DFT results

When Li₂NiSnO₄ (P4₁22, No. 91) (temperature: 300) is calculated with Boltzmann equation in r2SCAN+U, the r2SCAN+U average phonon linewidth-to-frequency ratio at 300 K is 5.4 %.

When Si3P4 (C2/m) is calculated with r²SCAN, the modulus of rigidity is 28 GPa and the modulus of elasticity is 63 GPa.

We ran Boltzmann equation in r2SCAN+U on K₂NiO₂ (I4/mmm, No. 139) (temperature: 300) (remark: without scattering by spins) and found that its average lattice thermal conductivity at 300 K (r2SCAN+U) is 3.64 W/(m K), its smallest principal value of the lattice thermal conductivity tensor at 300 K from the Boltzmann transport equation with r²SCAN+U is 3.17 W/(m K) and its r2SCAN+U Boltzmann-transport phonon thermal conductivity anisotropy factor (highest/lowest direction) at T = 300 K is 1.45.

We ran r2SCAN with the gap of HSE06, with independent particles on olivine-type Mg₂GeSe₄ and found that its optical constant k of the film at 248 nm is 0.82 and its index of refraction of the film at 248 nm is 3.00.

We ran HSE06 on lithium thioindate (LiInS₂) (R3̄m, No. 166) and found that its calculated minimum direct band gap is 2.84 eV. In experiments on LiInS2 (orthorhombic, Pna21), the band gap is 3.57 eV.

When VRuP (F4̄3m, No. 216) is calculated with HSE06, the calculated minimum direct band gap is 2.00 eV.

When Li₂Ti₃Pd₂AuIn₂Al(100) surface (I4̄m2, No. 119) is calculated with r²SCAN, the surface energy σ is 1.66 J/m².

When the (001) surface of Fe2Pd (I4/mmm) is calculated with r²SCAN, the surface energy σ is 1.92 J/m².

When Cs₂KFeF₆ double perovskite is calculated with r²SCAN, the modulus of rigidity is 20 GPa and the modulus of elasticity is 51 GPa.

When Pb₂BiSn₂PTe₄ (Cm, No. 8) is calculated with r²SCAN, the mass per unit volume is 7.24 g/cm³, the E_hull (compound itself excluded from the hull) is 55 meV/atom and the E_coh is 2.95 eV per atom.

When Na₃HTe (P6₃/mmc, No. 194) is calculated with r²SCAN, the K0 is 25 GPa.

We ran r²SCAN on HfZr2O6 (Imma) and found that its cell volume per atom is 14.2 Å3/atom.

When Cs₂Ag₂Cu₂TaVTe₈ (P1, No. 1) is calculated with r2SCAN+rVV10, the modulus of rigidity is 8 GPa and the modulus of elasticity is 22 GPa.

When Nb₃W(001) surface (Immm, No. 71) is calculated with r²SCAN, the surface energy σ is 2.55 J/m².

When InW₂O₆ (Fm3̄m, No. 225) is calculated with r2SCAN+rVV10, the formation energy from the elements is -2.00 eV per atom.

When Ga₃AsS₃ (Cm, No. 8) is calculated with a fit to the RPA's screening (on r2SCAN's bands), the inverse screening length is 1.23 Å⁻¹.

We ran r2SCAN+rVV10 on RuWN2 (P63/mmc) and found that its formation energy from the elements is 0.14 eV per atom.

When high-temperature La₂WO₆ is calculated with r²SCAN, the modulus of rigidity is 49 GPa and the modulus of elasticity is 131 GPa.

When BaTi2O5 (Cmcm) is calculated with r2SCAN, of the electrons alone, at long wavelengths, the double refraction is 0.120 and the refractive index (RI) is 2.338.

When Rh2WO6 (P42/mnm) (temperature: 300) is calculated with HSE06, the lattice thermal conductivity along the c axis at 300 K (BTE, HSE06) is 16.48 W/(m K).

When YAgO₂ (P2/c, No. 13) is calculated with HSE06, the cell volume per atom is 15.9 Å3/atom.

When Y₂AuH₄ (I4/mmm, No. 139) is calculated with r²SCAN, the formation energy from the elements is -0.61 eV per atom.

We ran r2SCAN+rVV10 on Sn₃Te₂Se (Cm, No. 8) and found that its κ_lat along the a axis at 300 K from the phonon Boltzmann equation in r2SCAN is 1.17 W/(m K), its κph(300 K) parallel to b from the Peierls–Boltzmann equation at the r²SCAN level is 1.39 W/(m K), its κL,c(300 K) from DFT (r2SCAN) + phonon BTE is 1.28 W/(m K), its phonon mean free path at 50% cumulative lattice thermal conductivity at 300 K (BTE, r2SCAN) is 4.9 nm, its κL (avg., isotopically pure, 300 K, r2SCAN-BTE) is 1.29 W/(m K) and its 4ph scattering rate Γ_4ph normalised by the total rate for heat-carrying modes at 300 K (BTE with r2SCAN force constants) is 18.3 %.

We ran rev-vdW-DF2 on YBi₂Te₄ (R3̄m, No. 166) and found that its calculated bandgap is 0.00 eV.

We ran r²SCAN on the (101) surface of BeB2S4 (I-4) (remark: may be polar) and found that its surface energy σ is 0.67 J/m².

When a (010) slab of trifluoramine oxide (NOF₃) (P2₁/c, No. 14) is calculated with r2SCAN+rVV10, the surface energy σ is 0.13 J/m².

When Al2Si (P63/mmc) is calculated with r²SCAN, the square root of the Fermi-surface average of v_F² is 13.17 10⁵ m/s, the plasma frequency along the a axis is 10.10 eV, the ħω_p,b is 10.10 eV and the c-axis plasma energy ħω_p is 10.30 eV.

We ran HSE06 on Be₄SeS₃ (P4̄3m, No. 215) and found that its calculated minimum direct band gap is 3.57 eV and its calculated band gap including spin-orbit coupling is 3.49 eV.

When PbTaS₃ (Pnma, No. 62) is calculated with r²SCAN, the K0 is 36 GPa.

When K₇BaHfNb₇O₂₄ (R3m, No. 160) is calculated with r²SCAN, the mass per unit volume is 5.09 g/cm³, the E_hull (compound itself excluded from the hull) is -1 meV/atom and the E_coh is 6.08 eV per atom.

We ran Boltzmann equation in r2SCAN+U on Ni2In2O7 (Fd-3m) (temperature: 300) and found that its average lattice thermal conductivity at 300 K from the Boltzmann transport equation with r2SCAN+U is 7.56 W/(m K), its smallest principal value of the lattice thermal conductivity tensor at 300 K from the Boltzmann transport equation with r²SCAN+U is 7.56 W/(m K), its r2SCAN+U Boltzmann-transport phonon thermal conductivity anisotropy factor (highest/lowest direction) at T = 300 K is 1.00, its average phonon linewidth-to-frequency ratio at 300 K from the Boltzmann transport equation with r2SCAN+U is 2.07 % and its off-diagonal share of the phonon thermal conductivity at 300 K in an r2SCAN+U BTE calculation is 9.67 %.

When Li₄NbO₄ (P2/c, No. 13) is calculated with r²SCAN (remark: the magnetic order is undecided), the total magnetic moment per atom is 0.02 Bohr magnetons per atom.